crystal  symmetry  system  measured  functional  result
KTl$_2$MoF$_6$  Fm-3m  -  density = 6 g/cm³ (elpasolite, powder)  DFT (PBE)  density 5.60 g/cm³; energy above competing phases 26 meV/atom; cohesive energy 4.01 eV/atom
MnSc$_2$O$_4$  Fd-3m  -  -  DFT (PBE)  density 3.97 g/cm³; energy above competing phases 40 meV/atom; cohesive energy 6.42 eV/atom
Zr$_2$AuAl$_3$  R-3m  -  -  DFT (r2SCAN)  density 7.21 g/cm³; energy above competing phases -38 meV/atom; cohesive energy 4.95 eV/atom; states at Fermi level 0.50 per eV per atom
BaNi$_2$P$_2$  I4/mmm  -  -  DFT (r2SCAN)  density 5.72 g/cm³; energy above competing phases -6 meV/atom; cohesive energy 4.51 eV/atom; states at Fermi level 0.661 per eV per atom
thallium(I) hexafluoroantimonate  R-3  -  -  r2SCAN+rVV10  density 5.95 g/cm³; energy above competing phases -167 meV/atom; cohesive energy 3.81 eV/atom
LaAc$_3$Fe$_4$O$_{12}$  P4/nbm  -  -  r2SCAN+U  density 8.17 g/cm³
HgReCl$_6$  R3  -  -  r2SCAN+rVV10  density 4.84 g/cm³; energy above competing phases -18 meV/atom; cohesive energy 2.97 eV/atom
Cs$_3$AgS$_2$  R-3c  -  -  r2SCAN+rVV10  density 3.99 g/cm³; energy above competing phases -21 meV/atom; cohesive energy 3.01 eV/atom
Co$_3$Fe$_9$O$_{16}$  P2  -  -  r2SCAN+U  density 5.22 g/cm³; energy above competing phases -1 meV/atom
NaTiOF$_3$  Cc  -  -  DFT (r2SCAN)  density 3.02 g/cm³; energy above competing phases 50 meV/atom; cohesive energy 5.25 eV/atom
Sc4OsC4  Pmmm  -  -  DFT (r2SCAN)  density 5.90 g/cm³; energy above competing phases 138 meV/atom; cohesive energy 6.52 eV/atom; states at Fermi level 0.50 per eV per atom
Tl$_2$Ca$_2$O$_5$  Cmcm  -  -  DFT (PBE)  density 7.23 g/cm³; energy above competing phases 17 meV/atom; cohesive energy 4.27 eV/atom
Mg$_4$Bi$_3$  P6$_3$/mmc  -  -  DFT (PBE)  density 5.97 g/cm³; energy above competing phases 55 meV/atom; cohesive energy 2.10 eV/atom; states at Fermi level 0.56 per eV per atom
tolbachite (CuCl2)  C2/m  -  density = 3.4 g/cm³ (monoclinic, 298 K), cohesive energy = 2.85 eV per atom (heats of formation)  r2SCAN+rVV10  density 3.51 g/cm³; cohesive energy 3.06 eV/atom
CsRb2Rh  Fm-3m  -  -  DFT (r2SCAN)  density 4.51 g/cm³; energy above competing phases 623 meV/atom; cohesive energy 1.28 eV/atom
NaCo3H6  #12  -  -  DFT (r2SCAN)  density 3.72 g/cm³; energy above competing phases 31 meV/atom; cohesive energy 3.00 eV/atom; states at Fermi level 0.08 per eV per atom
La2TiO5  P21/m  -  La2TiO5 (Pnma): density = 5500 kg/m³  DFT (r2SCAN)  density 5.46 g/cm³; energy above competing phases 36 meV/atom; cohesive energy 6.99 eV/atom
Sr2AsBr  #166  -  -  r2SCAN+rVV10  density 4.21 g/cm³; energy above competing phases -37 meV/atom; cohesive energy 3.96 eV/atom
CsCuSe  Cmcm  -  -  DFT (PBE)  density 3.54 g/cm³; energy above competing phases -32 meV/atom; cohesive energy 2.99 eV/atom
YbPdAs  P63/mmc  -  -  DFT (PBE)  density 9.42 g/cm³; energy above competing phases 26 meV/atom; cohesive energy 3.78 eV/atom; states at Fermi level 1.66 per eV per atom
Pa3UN6  P3m1  -  -  DFT (PBE)  density 11.77 g/cm³; energy above competing phases 65 meV/atom; cohesive energy 7.44 eV/atom; states at Fermi level 1.04 per eV per atom
BaPt  Cmcm  -  -  DFT (PBE)  density 9.17 g/cm³; energy above competing phases 53 meV/atom; cohesive energy 4.46 eV/atom; states at Fermi level 0.13 per eV per atom
NbBe$_4$B  P-6m2  treated as non-magnetic  -  DFT (r2SCAN)  density 4.36 g/cm³; cohesive energy 4.84 eV/atom; states at Fermi level 0.18 per eV per atom
SrPb2P2  P63/mmc  -  -  r2SCAN+rVV10  density 5.97 g/cm³; energy above competing phases 40 meV/atom; cohesive energy 3.64 eV/atom
Rb2CuFeCl6  C2/m  -  -  r2SCAN+U+rVV10  density 3.32 g/cm³; energy above competing phases 7 meV/atom
Mn3(PO4)2  R-3m  -  Mn3(PO4)2 (phase not stated): density = 3.798 g/cm³ (X-ray cell)  r2SCAN+U  density 4.18 g/cm³
MnSbS  P21/c  no spin  -  DFT (PBE)  density 6.71 g/cm³; cohesive energy 3.51 eV/atom; states at Fermi level 0.55 per eV per atom
lanthanum manganese oxide  Pnma  -  density = 6600 kg/m³ (298 K, from lattice constants)  r2SCAN+U  density 6.61 g/cm³; energy above competing phases -35 meV/atom; states at Fermi level 0.09 per eV per atom
K$_3$Cu$_3$As$_2$  R-3m  -  -  DFT (PBE)  density 3.74 g/cm³; energy above competing phases -22 meV/atom; cohesive energy 2.70 eV/atom
TiMoAs2  Pmc21  -  -  DFT (r2SCAN)  density 7.29 g/cm³; energy above competing phases 25 meV/atom; cohesive energy 4.67 eV/atom; states at Fermi level 0.36 per eV per atom
Pr3Au5In  P63/mcm  -  -  DFT (r2SCAN)  density 11.70 g/cm³; states at Fermi level 0.601 per eV per atom
Fe$_2$CuGe$_2$  Pmma  -  -  DFT (r2SCAN)  density 7.88 g/cm³; energy above competing phases 52 meV/atom; cohesive energy 4.19 eV/atom; states at Fermi level 0.28 per eV per atom